| formula | space group | case | functional | real part of the refractive index at 589 nm (provided the direct gap exceeds the photon energy) | birefringence at 589 nm (if below the direct band gap) |
|---|---|---|---|---|---|
| Ba₃MgNbO₉Ta | P3m1 | gap: HSE06, wavelength: 589, thickness: 500 | r2SCAN with independent particles and HSE06's gap, at 589 nm | 2.11 | 0.023 |